{"formula": "reduced-density amorphous InGaZnO4 (ρ = 5.24 g cm⁻³)", "case": "Zn atom (bonded to 3 O; to 4 O without the defect; 1.80 Å from the defect) at an O vacancy holding one H (charge -1; as H on metal; the missing O was bonded to 2 In and 2 Zn; nearest metals In at 1.7 Å, Zn at 1.8 Å, In at 2.1 Å, Zn at 2.3 Å and Ga at 3.4 Å)", "xc": "HSE06 on r²SCAN geometries", "remark": "such values missed their lab check; a learned potential made the glass; it may ionize in a larger cell; metals trap two of the electrons, and in HSE06 such forms are almost never as stable as charge +1; the sign means little, as η is near 1", "⁶⁷Zn NQCC (C_Q) [MHz]": 27.0}